Relaxed structures from a DFT study of interstitial H near the interface of Al2O3 on In-terminated InP(001)

They can include metastable forms and reference structures, such as a clean host or a free molecule. Learned potentials proposed many of the starting structures, and made any amorphous part.

A periodic cell (Al58H3In56O98P48, net moment 1 μB), relaxed in r2SCAN:
263
Lattice="11.8136 0 0 0 11.8136 0 0.3338 0.4991 31.6408" pbc="T T T"
In 0.515 0.139 0.061
In 8.995 3.055 0.137
In 11.5 6.35 0.146
O 7.886 10.855 0.105
In 2.784 3.304 0.199
In 6.041 0.05 0.392
In 8.928 9.238 0.899
In 2.948 9.092 1.005
P 4.527 4.76 1.54
P 10.307 4.691 1.647
P 7.379 1.78 1.657
P 1.584 1.703 1.811
P 1.365 7.412 1.838
P 7.327 7.489 1.759
P 10.663 10.774 1.861
P 4.567 10.643 2.035
In 8.901 0.242 3.13
In 0.103 3.28 3.098
In 5.904 3.287 3.143
In 3.082 6.083 3.212
In 8.858 6.094 3.252
In 0.064 9.106 3.322
In 2.993 0.323 3.4
In 5.987 8.989 3.362
H 9.192 2.97 3.625
P 10.05 2.119 4.43
P 4.551 1.792 4.747
P 1.573 4.638 4.698
P 10.366 7.586 4.718
P 7.503 10.561 4.699
P 7.347 4.692 4.756
P 4.413 7.609 4.78
P 1.563 10.559 4.796
In 6.005 0.238 6.174
In 11.82 0.28 6.161
In 3.018 3.19 6.237
In 0.08 6.134 6.167
In 5.918 6.167 6.239
In 8.941 9.089 6.222
In 8.809 3.291 6.328
In 3.006 9.113 6.284
P 1.531 1.71 7.688
P 7.431 1.692 7.734
P 4.475 4.671 7.719
P 10.417 4.696 7.706
P 1.517 7.608 7.703
P 7.431 7.636 7.692
P 4.519 10.601 7.695
P 10.399 10.574 7.693
In 3.014 0.248 9.169
In 8.937 0.218 9.189
In 5.951 3.194 9.191
In 11.88 3.183 9.174
In 2.999 6.143 9.181
In 8.928 6.177 9.17
In 5.969 9.111 9.182
In 11.855 9.093 9.173
P 7.452 4.688 10.634
P 4.499 7.604 10.646
P 1.514 10.584 10.635
P 4.479 1.724 10.664
P 10.409 1.706 10.658
P 1.51 4.69 10.655
P 10.402 7.617 10.677
P 7.448 10.57 10.665
In 5.993 0.27 12.12
In 2.989 3.215 12.107
In 8.94 3.219 12.1
In 5.992 6.151 12.147
In 2.97 9.065 12.068
In 8.913 9.083 12.137
In 11.866 0.224 12.164
In 11.862 6.139 12.174
P 4.47 10.542 13.477
P 1.503 1.781 13.598
P 7.471 1.774 13.578
P 10.4 4.642 13.65
P 4.488 4.661 13.589
P 1.522 7.643 13.634
P 10.355 10.556 13.631
P 7.498 7.585 13.654
In 3.038 0.246 14.907
In 5.992 9.171 14.972
In 8.921 0.302 15.079
In 5.946 3.18 15.078
In 3.006 6.121 15.055
In 11.77 9.029 15.13
In 11.842 3.186 15.19
In 8.953 6.074 15.185
P 4.638 1.47 16.448
P 4.614 7.585 16.445
P 1.419 10.739 16.37
P 7.283 10.767 16.47
P 7.429 4.571 16.648
P 1.566 4.699 16.595
P 10.408 1.643 16.676
P 10.494 7.447 16.749
In 2.974 9.117 17.452
In 8.819 9.12 17.547
In 3.037 2.927 17.653
In 6.32 6.43 17.967
In 0.331 0.41 18.19
In 8.838 2.985 18.181
O 1.485 7.948 18.354
In 6.032 0.343 18.456
In 0.474 6.157 18.464
O 7.292 8.107 18.602
O 1.496 2.019 18.78
O 7.763 1.395 19.144
O 4.423 3.303 19.152
H 9.598 4.066 19.298
O 2.648 10.148 19.306
O 8.596 10.242 19.362
O 3.337 5.972 19.664
Al 1.285 8.993 19.74
O 4.291 0.668 19.752
O 5.603 10.235 19.804
O 0.668 4.583 19.909
Al 7.113 9.292 19.92
Al 4.563 4.81 19.994
O 6.038 5.814 19.966
O 11.386 9.329 19.977
O 11.521 11.773 20.114
Al 1.085 2.903 20.236
Al 10.072 10.653 20.327
Al 3.948 10.833 20.321
O 11.698 6.933 20.623
Al 4.342 2.217 20.74
Al 7.924 1.405 20.955
O 11.369 2.456 20.998
O 6.211 2.161 21.121
Al 3.04 6.789 21.14
O 2.23 8.313 21.091
O 2.558 2.914 21.224
O 9.49 0.442 21.335
Al 0.398 5.481 21.396
O 7.117 8.226 21.383
Al 6.157 6.706 21.537
Al 10.926 8.326 21.491
O 4.711 4.001 21.582
O 9.533 9.539 21.608
O 8.488 3.048 21.694
Al 11.333 0.792 21.806
O 3.149 10.627 21.986
Al 10.215 3.244 22.128
Al 6.649 3.662 22.12
O 2.065 5.63 22.132
O 4.493 6.89 22.135
O 7.258 11.936 22.131
O 4.23 1.154 22.338
O 10.874 4.874 22.397
O 1.203 0.887 22.547
Al 3.02 4.055 22.587
O 6.87 5.427 22.55
O 9.819 7.373 22.625
Al 2.122 9.236 22.62
Al 8.429 8.559 22.676
O 0.301 9.048 22.667
Al 5.906 1.053 22.804
Al 8.904 11.506 23.009
Al 2.814 12.11 22.996
O 10.799 11.456 23.218
O 10.926 2.28 23.439
O 6.44 2.663 23.569
Al 10.189 6.007 23.644
O 1.562 3.705 23.76
O 2.839 8.083 23.785
O 4.1 4.723 23.872
O 8.494 9.972 23.858
Al 0.99 2.019 23.955
Al 3.77 6.54 23.974
O 7.564 7.692 24.017
Al 11.729 10.209 23.974
O 8.758 1.106 24.152
Al 7.162 6.006 24.248
O 1.745 10.318 24.232
O 8.872 5.18 24.443
O 2.743 1.207 24.541
O 6.085 0.418 24.575
O 11.666 6.343 24.589
Al 7.255 1.728 24.802
Al 1.128 5.084 24.867
O 5.271 6.83 24.852
Al 10.229 1.624 25.093
Al 8.128 8.943 25.286
Al 2.356 8.957 25.251
O 12.016 1.412 25.41
Al 4.986 4.518 25.383
O 6.723 4.745 25.418
O 2.563 5.935 25.384
O 10.951 9.548 25.405
O 6.317 9.551 25.573
O 9.4 7.578 25.752
Al 8.455 4.119 25.896
Al 11.318 7.749 25.869
O 10.152 3.306 25.975
Al 5.367 8.151 26.046
Al 6.04 11.225 26.043
Al 3.652 1.366 26.056
O 4.572 2.931 26.126
O 7.761 2.489 26.249
O 1.2 8.298 26.383
O 3.689 8.729 26.363
O 9.687 0.455 26.483
O 0.998 4.258 26.45
O 4.525 11.782 26.735
O 8.545 9.716 26.889
Al 10.226 10.509 26.874
Al 0.719 0.958 26.991
O 4.464 5.297 27.002
Al 2.584 5.062 27.141
Al 11.367 3.574 27.24
O 11.057 6.512 27.19
Al 9.292 6.632 27.234
O 6.527 7.44 27.238
O 12.036 11.155 27.227
O 2.358 1.417 27.304
O 8.608 5.037 27.437
O 6.9 12.069 27.39
Al 8.384 1.277 27.587
Al 2.562 8.061 27.747
Al 4.786 3.616 27.89
O 11.509 1.978 28.042
O 1.894 6.4 28.107
Al 7.62 8.852 28.244
Al 5.524 6.306 28.258
O 3.045 3.768 28.369
O 10.776 9.422 28.401
O 4.122 7.518 28.54
Al 5.355 12.125 28.516
O 4.863 2.04 28.612
O 6.128 4.607 28.642
Al 12.052 6.116 28.552
O 6.043 9.675 28.604
O 8.811 7.47 28.652
O 8.539 2.666 28.76
O 11.643 4.413 28.823
Al 0.383 10.349 28.761
Al 3.045 1.892 28.933
Al 7.859 4.245 28.906
O 1.971 9.499 28.856
O 9.196 12.115 29.03
O 3.66 11.919 29.331
Al 10.646 1.208 29.417
Al 5.143 8.539 29.561
Al 9.982 8.405 29.659
O 11.443 7.112 29.788
O 8.439 9.536 29.756
O 6.104 7.084 29.918
O 11.78 11.694 29.893
Al 2.995 10.48 29.971
Al 8.031 11.206 29.992
O 6.426 12.004 29.996
O 1.729 2.132 30.143
Al 0.565 3.483 30.172
O 8.117 4.838 30.604
O 10.909 2.468 30.727
O 4.15 9.354 30.713
H 4.304 2.983 30.853
O 1.296 4.722 31.187
O 10.386 8.49 31.401
O 2.102 10.827 31.437
In 6.795 6.215 31.636

A periodic cell (Al58H3In56O98P48, charge +1), relaxed in r2SCAN:
263
Lattice="11.8136 0 0 0 11.8136 0 0.3338 0.4991 31.6408" pbc="T T T"
In 0.522 0.136 0.055
O 7.824 10.866 0.127
In 2.754 3.255 0.208
In 11.493 6.27 0.151
In 5.915 11.785 0.367
In 8.891 9.225 0.861
In 2.925 9.071 0.994
P 7.611 1.566 1.482
P 4.485 4.776 1.534
P 10.25 4.619 1.662
P 1.508 1.717 1.826
P 1.334 7.401 1.826
P 7.288 7.496 1.76
P 10.648 10.738 1.822
P 4.506 10.637 2.078
H 7.155 2.741 2.163
In 9.044 0.24 3.246
In 11.791 3.21 3.179
In 3.006 6.098 3.232
In 8.828 6.094 3.218
In 11.833 9.082 3.307
In 2.894 0.322 3.395
In 5.538 3.532 3.45
In 5.966 8.988 3.382
P 1.517 4.616 4.694
P 10.332 7.561 4.709
P 7.493 10.571 4.688
P 4.458 1.727 4.812
P 10.36 1.786 4.761
P 7.375 4.665 4.767
P 4.4 7.587 4.788
P 1.506 10.539 4.802
In 6.01 0.209 6.215
In 11.819 0.244 6.218
In 11.862 6.123 6.181
In 8.914 9.079 6.211
In 2.935 3.192 6.283
In 8.861 3.186 6.262
In 5.921 6.159 6.278
In 2.979 9.098 6.288
P 1.485 1.692 7.719
P 7.417 1.698 7.727
P 4.447 4.66 7.715
P 10.372 4.673 7.681
P 1.49 7.599 7.701
P 7.42 7.64 7.701
P 4.49 10.585 7.695
P 10.365 10.563 7.69
In 2.995 0.233 9.187
In 8.908 0.218 9.196
In 5.933 3.191 9.194
In 11.828 3.189 9.187
In 2.976 6.141 9.188
In 8.91 6.157 9.17
In 5.942 9.104 9.197
In 11.836 9.089 9.177
P 1.486 4.683 10.647
P 7.43 4.682 10.634
P 4.477 7.595 10.648
P 1.493 10.575 10.639
P 4.459 1.719 10.656
P 10.381 1.697 10.663
P 10.381 7.611 10.663
P 7.427 10.564 10.662
In 5.974 0.267 12.124
In 2.97 3.212 12.107
In 8.918 3.216 12.11
In 2.953 9.059 12.078
In 8.898 9.076 12.137
In 11.848 0.221 12.173
In 5.975 6.146 12.155
In 11.846 6.14 12.174
P 4.455 10.54 13.475
P 1.488 1.779 13.595
P 7.451 1.769 13.578
P 10.386 4.642 13.644
P 4.47 4.655 13.586
P 1.506 7.638 13.633
P 10.338 10.55 13.627
P 7.484 7.582 13.65
In 3.026 0.247 14.909
In 5.982 9.172 14.973
In 8.909 0.301 15.079
In 5.931 3.179 15.082
In 2.995 6.119 15.058
In 11.758 9.028 15.133
In 11.831 3.189 15.19
In 8.942 6.074 15.186
P 4.629 1.467 16.448
P 4.605 7.585 16.44
P 1.409 10.738 16.366
P 7.275 10.767 16.468
P 7.418 4.571 16.645
P 1.558 4.699 16.595
P 10.399 1.644 16.669
P 10.484 7.446 16.747
In 2.969 9.12 17.449
In 8.814 9.121 17.548
In 3.036 2.93 17.654
In 6.316 6.435 17.964
In 0.328 0.416 18.185
In 8.833 2.988 18.178
O 1.48 7.953 18.35
In 6.031 0.344 18.46
In 0.47 6.163 18.464
O 7.284 8.114 18.601
O 1.493 2.023 18.777
O 7.763 1.397 19.143
O 4.426 3.309 19.147
H 9.599 4.072 19.287
O 2.644 10.155 19.3
O 8.593 10.246 19.362
O 4.29 0.676 19.749
O 3.342 5.981 19.658
Al 1.283 8.999 19.737
O 5.601 10.243 19.803
O 0.672 4.589 19.906
Al 7.11 9.298 19.92
Al 4.567 4.816 19.988
O 6.043 5.819 19.964
O 11.383 9.335 19.975
O 11.519 11.778 20.107
Al 1.087 2.91 20.233
Al 10.07 10.658 20.323
Al 3.945 10.84 20.316
O 11.7 6.942 20.622
Al 4.346 2.224 20.736
Al 7.928 1.412 20.954
O 11.372 2.462 20.998
O 6.215 2.168 21.121
Al 3.045 6.798 21.133
O 2.232 8.322 21.087
O 2.562 2.922 21.219
O 9.493 0.45 21.335
Al 0.405 5.489 21.392
O 7.119 8.235 21.385
Al 6.162 6.713 21.532
Al 10.927 8.335 21.489
O 4.717 4.01 21.578
O 9.535 9.552 21.612
O 8.492 3.057 21.692
Al 11.337 0.794 21.794
O 3.148 10.637 21.981
Al 10.218 3.254 22.124
Al 6.654 3.672 22.115
O 2.071 5.64 22.13
O 4.498 6.899 22.132
O 7.264 11.947 22.138
O 4.235 1.166 22.336
O 10.881 4.883 22.394
O 1.204 0.897 22.54
O 6.877 5.437 22.548
Al 3.028 4.064 22.579
O 9.822 7.384 22.626
Al 2.125 9.245 22.616
Al 8.431 8.57 22.678
O 0.304 9.056 22.665
Al 5.911 1.068 22.801
Al 8.909 11.516 23.01
Al 2.818 12.122 22.986
O 10.804 11.47 23.22
O 10.928 2.299 23.444
O 6.447 2.678 23.569
Al 10.198 6.015 23.637
O 1.569 3.715 23.754
O 2.847 8.093 23.781
Al 0.987 2.033 23.941
O 4.104 4.733 23.866
O 8.501 9.983 23.865
Al 3.779 6.551 23.96
O 7.57 7.704 24.024
Al 11.734 10.219 23.97
O 8.762 1.111 24.163
Al 7.175 6.015 24.243
O 1.749 10.325 24.233
O 8.884 5.191 24.444
O 2.749 1.213 24.535
O 6.088 0.437 24.58
O 11.672 6.355 24.589
Al 7.261 1.746 24.802
Al 1.138 5.097 24.854
O 5.277 6.833 24.851
Al 10.237 1.633 25.09
Al 2.365 8.965 25.246
Al 8.14 8.954 25.29
O 12.024 1.421 25.401
Al 4.995 4.537 25.374
O 6.733 4.757 25.417
O 2.571 5.947 25.38
O 10.958 9.559 25.406
O 6.331 9.562 25.585
O 9.405 7.593 25.76
Al 8.462 4.132 25.892
Al 11.327 7.759 25.865
Al 3.669 1.377 26.037
O 10.156 3.311 25.982
Al 5.38 8.156 26.039
Al 6.058 11.239 26.039
O 4.579 2.948 26.123
O 7.765 2.503 26.258
O 1.008 4.271 26.439
O 1.21 8.31 26.384
O 3.701 8.735 26.36
O 9.702 0.471 26.502
O 4.545 11.799 26.738
O 8.559 9.728 26.902
Al 10.239 10.516 26.871
Al 0.743 0.957 26.969
O 4.467 5.31 27.001
Al 2.59 5.075 27.125
Al 11.386 3.579 27.225
O 11.062 6.529 27.194
Al 9.297 6.647 27.237
O 6.531 7.453 27.247
O 12.046 11.16 27.223
O 2.379 1.418 27.293
O 8.611 5.053 27.434
O 6.917 12.078 27.398
Al 8.395 1.297 27.592
Al 2.579 8.068 27.738
Al 4.786 3.631 27.88
O 11.554 1.986 28.035
O 1.909 6.408 28.102
Al 5.523 6.318 28.255
Al 7.645 8.868 28.259
O 3.043 3.777 28.368
O 10.794 9.42 28.415
Al 12.067 6.128 28.543
O 4.132 7.534 28.549
Al 5.362 12.149 28.496
O 4.873 2.061 28.616
O 6.124 4.62 28.644
O 6.08 9.682 28.645
O 8.82 7.48 28.666
Al 0.41 10.34 28.746
O 8.545 2.688 28.779
O 11.655 4.423 28.811
Al 3.063 1.894 28.914
Al 7.851 4.264 28.887
O 1.997 9.504 28.852
O 9.207 12.138 29.052
O 3.679 11.928 29.328
Al 10.692 1.187 29.386
Al 5.158 8.543 29.572
Al 10.005 8.394 29.674
O 11.471 7.111 29.799
O 8.475 9.557 29.787
O 6.099 7.078 29.935
O 11.818 11.686 29.881
Al 3.014 10.489 29.965
Al 8.03 11.226 29.996
O 6.425 12.03 29.984
Al 0.607 3.482 30.128
O 1.784 2.145 30.159
O 8.12 4.849 30.593
O 10.972 2.448 30.687
O 4.171 9.371 30.726
H 4.363 2.939 30.963
O 1.292 4.72 31.181
O 10.344 8.405 31.436
O 2.118 10.836 31.433
In 9.395 3.537 31.634
In 6.824 6.225 31.636

A periodic cell (Al58H3In56O98P48, charge +1), relaxed in r2SCAN:
263
Lattice="11.8136 0 0 0 11.8136 0 0.3338 0.4991 31.6408" pbc="T T T"
In 6.422 5.722 0.005
In 0.552 0.121 0.069
O 7.875 10.836 0.126
In 2.763 3.289 0.214
In 11.413 6.319 0.17
In 6.014 11.799 0.443
In 8.934 9.246 0.925
In 2.922 9.018 1.001
P 10.306 4.312 1.343
P 4.488 4.788 1.535
P 7.389 1.775 1.611
P 1.567 1.702 1.831
P 1.298 7.378 1.849
P 7.299 7.517 1.773
P 10.654 10.804 1.84
H 9.127 4.734 2.042
P 4.509 10.596 2.051
In 5.88 3.284 3.072
In 8.941 0.33 3.153
In 11.788 3.15 3.161
In 3.027 6.065 3.232
In 0.062 9.15 3.296
In 2.979 0.327 3.406
In 5.949 9.016 3.408
In 8.638 6.383 3.56
P 4.562 1.797 4.723
P 10.336 1.765 4.738
P 1.502 4.6 4.667
P 7.507 10.593 4.677
P 7.349 4.605 4.753
P 4.401 7.572 4.79
P 10.418 7.647 4.78
P 1.551 10.565 4.809
In 6.002 0.243 6.178
In 11.831 0.259 6.199
In 2.993 3.183 6.201
In 0.091 6.098 6.207
In 8.894 3.198 6.257
In 5.905 6.119 6.265
In 3.001 9.099 6.293
In 8.914 9.145 6.252
P 1.522 1.709 7.677
P 7.433 1.705 7.713
P 4.443 4.642 7.715
P 10.388 4.677 7.692
P 1.513 7.603 7.71
P 7.421 7.629 7.673
P 4.513 10.599 7.684
P 10.395 10.595 7.71
In 3.005 0.239 9.166
In 8.915 0.24 9.201
In 5.949 3.185 9.186
In 11.864 3.183 9.172
In 2.994 6.138 9.193
In 8.914 6.167 9.165
In 5.957 9.104 9.18
In 11.85 9.09 9.183
P 7.44 4.684 10.629
P 4.496 7.598 10.645
P 1.51 10.581 10.636
P 4.469 1.717 10.65
P 10.404 1.708 10.661
P 1.501 4.681 10.65
P 10.39 7.612 10.663
P 7.44 10.564 10.655
In 5.982 0.263 12.118
In 2.985 3.208 12.108
In 8.932 3.221 12.105
In 2.967 9.06 12.073
In 8.907 9.079 12.136
In 11.861 0.222 12.171
In 5.987 6.146 12.154
In 11.856 6.137 12.172
P 4.466 10.538 13.478
P 1.499 1.777 13.599
P 7.462 1.767 13.571
P 10.396 4.642 13.648
P 4.484 4.653 13.588
P 1.518 7.636 13.631
P 10.35 10.55 13.627
P 7.496 7.581 13.652
In 3.036 0.244 14.913
In 5.991 9.168 14.975
In 8.917 0.299 15.077
In 5.942 3.173 15.083
In 3.004 6.115 15.058
In 11.767 9.024 15.132
In 11.839 3.185 15.194
In 8.952 6.073 15.19
P 4.614 7.58 16.443
P 1.417 10.734 16.369
P 4.638 1.463 16.456
P 7.283 10.764 16.471
P 7.429 4.565 16.649
P 1.57 4.69 16.599
P 10.402 1.64 16.675
P 10.496 7.444 16.751
In 2.978 9.116 17.451
In 8.82 9.116 17.548
In 3.043 2.921 17.668
In 6.321 6.425 17.969
In 0.33 0.409 18.186
In 8.833 2.978 18.188
O 1.492 7.946 18.354
In 6.036 0.336 18.466
In 0.486 6.152 18.468
O 7.293 8.103 18.603
O 1.497 2.012 18.788
O 7.757 1.395 19.165
O 4.434 3.297 19.163
H 9.595 4.051 19.31
O 2.652 10.151 19.305
O 8.593 10.242 19.363
O 3.338 5.964 19.667
Al 1.291 8.993 19.738
O 4.303 0.669 19.771
O 5.606 10.232 19.807
O 0.672 4.575 19.915
Al 7.114 9.286 19.92
Al 4.569 4.806 20.001
O 6.043 5.812 19.971
O 11.391 9.329 19.973
O 11.511 11.774 20.111
Al 1.09 2.897 20.245
Al 10.069 10.648 20.325
Al 3.952 10.831 20.325
O 11.705 6.931 20.623
Al 4.354 2.216 20.756
Al 7.924 1.409 20.975
O 11.378 2.453 21.021
Al 3.043 6.787 21.14
O 2.237 8.314 21.09
O 6.219 2.168 21.155
O 2.565 2.906 21.231
O 9.489 0.443 21.352
Al 0.404 5.479 21.397
O 7.12 8.226 21.388
Al 6.161 6.704 21.538
Al 10.932 8.324 21.486
O 4.714 4.004 21.594
O 9.541 9.534 21.605
O 8.494 3.051 21.718
Al 11.336 0.78 21.798
O 3.151 10.632 21.989
Al 10.221 3.246 22.143
Al 6.663 3.666 22.144
O 2.069 5.63 22.139
O 4.496 6.884 22.137
O 7.265 11.953 22.174
O 4.242 1.163 22.365
O 10.881 4.877 22.403
O 1.203 0.885 22.554
Al 3.028 4.053 22.586
O 6.876 5.432 22.562
O 9.825 7.375 22.627
Al 2.127 9.238 22.618
Al 8.437 8.564 22.675
O 0.305 9.054 22.662
Al 5.916 1.071 22.846
Al 8.904 11.528 23.036
Al 2.82 12.114 23
O 10.799 11.47 23.236
O 10.921 2.303 23.473
O 6.458 2.68 23.612
Al 10.192 6.01 23.643
O 1.569 3.703 23.759
O 2.847 8.084 23.781
Al 0.981 2.025 23.948
O 4.101 4.717 23.883
O 8.506 9.979 23.861
Al 3.777 6.538 23.968
O 7.578 7.699 24.024
Al 11.731 10.209 23.969
O 8.755 1.114 24.212
O 1.744 10.311 24.24
Al 7.156 6.018 24.257
O 8.881 5.187 24.459
O 6.091 0.444 24.631
O 2.752 1.189 24.557
O 11.665 6.346 24.595
O 5.289 6.833 24.837
Al 7.257 1.752 24.868
Al 1.133 5.09 24.851
Al 10.238 1.629 25.12
Al 2.358 8.948 25.247
Al 8.139 8.948 25.282
O 12.025 1.41 25.409
Al 4.997 4.497 25.378
O 6.732 4.747 25.43
O 2.558 5.951 25.376
O 10.952 9.546 25.401
O 6.331 9.561 25.578
O 9.405 7.586 25.765
Al 8.465 4.136 25.905
Al 11.323 7.745 25.872
O 10.151 3.302 26.019
Al 5.376 8.157 26.023
Al 3.687 1.343 26.053
O 4.598 2.913 26.133
Al 6.076 11.227 26.084
O 7.77 2.512 26.338
O 1.01 4.257 26.435
O 1.202 8.301 26.392
O 3.696 8.713 26.357
O 9.699 0.473 26.545
O 4.559 11.774 26.774
O 8.546 9.729 26.887
Al 10.231 10.502 26.86
Al 0.769 0.927 26.959
O 4.448 5.292 26.981
Al 2.579 5.061 27.124
Al 11.411 3.553 27.238
O 11.059 6.507 27.202
Al 9.298 6.642 27.24
O 6.513 7.451 27.239
O 12.053 11.135 27.208
O 2.394 1.391 27.302
O 8.597 5.051 27.446
O 6.931 12.08 27.447
Al 8.396 1.307 27.662
Al 2.574 8.043 27.737
Al 4.766 3.613 27.888
O 11.573 1.949 28.027
O 1.894 6.388 28.107
Al 5.492 6.324 28.244
Al 7.618 8.867 28.241
O 3.028 3.757 28.36
O 10.782 9.4 28.386
Al 5.363 12.127 28.546
O 4.87 2.047 28.634
O 6.074 4.636 28.646
Al 12.054 6.107 28.564
O 4.117 7.515 28.552
O 6.045 9.692 28.615
O 8.798 7.476 28.654
Al 0.428 10.277 28.708
O 11.648 4.393 28.826
O 2.012 9.471 28.849
Al 3.058 1.875 28.933
Al 7.792 4.349 28.895
O 8.457 2.735 28.97
O 9.219 12.182 29.096
Al 10.793 1.077 29.372
O 3.671 11.913 29.354
Al 5.146 8.545 29.559
Al 9.973 8.401 29.657
O 8.461 9.566 29.736
O 11.451 7.117 29.799
O 6.11 7.103 29.92
O 11.878 11.59 29.874
Al 3.002 10.472 29.983
Al 8.036 11.223 30.009
O 6.432 12.019 30.032
O 1.754 2.109 30.152
Al 0.572 3.443 30.162
O 8.07 4.916 30.586
O 10.967 2.336 30.663
O 4.16 9.345 30.727
H 4.311 2.999 30.881
O 1.25 4.675 31.222
In 9.117 3.218 31.302
O 10.302 8.421 31.424
O 2.12 10.801 31.46
